First-principles data

| Compound | Space group | System | Theory | Remark | Result |
|---|---|---|---|---|---|
| MgZnTe2 | I-42d | (101) surface, ending in half a plane of Te over Mg, from the bulk band edges | HSE06 | - | electron affinity χ 3.40 eV |
| BaSr4Au2O8 | I4/mmm | Au on Ba's site | r2SCAN with HSE06 band edges | further charges may be stable | E_ZPL (electron capture, initial charge 0) 1.56 eV; relaxation energy for electron capture in charge state 0 0.49 eV; mean phonon energy Eph for capture of an electron by the 0 charge state 56 meV; Huang–Rhys factor S (lower bound, electron capture, q = 0) 8.7; classical electron capture barrier ΔEb (initial charge 0) 0.60 eV; emission peak energy for radiative electron capture in charge state 0 1.08 eV |